Calculations on Cd2AsCl in P3m1 with PBE+D3(BJ) (remark: without LO-TO splitting) yield a maximum zone-center phonon frequency (no LO-TO splitting) of 208 cm-1.